(10-10)-oriented Zr<sub>3</sub>RuRh<sub>2</sub> surface in P-3m1, no. 164, 15.9 Å thin film by hybrid DFT (HSE06) => WF 3.7 eV